DFT results

According to r2SCAN, BN (P63/mmc) has an electronic permittivity by r2SCAN of 3.64. As measured, BN (P63/mmc) has an electronic permittivity of 4.95 (hexagonal, in the basal plane).
At the r2SCAN level, AlYCaO₄ (I4mm) shows an electronic permittivity by r2SCAN of 3.82.
At the r2SCAN level, ZrSnS3 (Pnma) shows an electronic permittivity by r2SCAN of 9.46.
At the r2SCAN level, Ag2GeS3 (Cmc21) shows an electronic permittivity by r2SCAN of 7.20.
At the r2SCAN level, GeNb₂O₆ (Cc) shows an electronic permittivity by r2SCAN of 5.90.
According to r2SCAN, Mg4ZnS5 (R3m) has an electronic permittivity by r2SCAN of 4.07.
At the r2SCAN level, UMgPb₂O₆ (P2₁/c) shows an electronic permittivity by r2SCAN of 5.63.
At the r2SCAN level, zinc-blende BePo (F-43m) shows an electronic permittivity by r2SCAN of 8.38.